Calculated properties

MnHgSeTe [P3m1, trigonal] was studied in SevenNet-0 (machine-learned potential) (remark: not the ground state), where its heat of formation equals -0.20 eV atom⁻¹.
Na4Cr4PAs3 [Pmm2] (+1.6% uniaxial strain along [001]) was studied in GGA-PBE, where its mean density of states in a window of roughly ±0.4 eV centred on EF equals 0.524 states/eV per atom, its near-EF spin polarization equals -10.95 % and its largest on-site spin moment equals 2.277 μ_B.
Within r2SCAN+D3(BJ), an isolated sheet of In3Ga5Se8 (remark: doubtful) is found to have a valence band maximum below the vacuum level of 6.05 eV.
Mo4Te3S5 [Cm, monoclinic] (-0.5% (100) biaxial strain) was studied in PBE+D3(BJ), where its mean atomic volume equals 19.7 A^3/atom.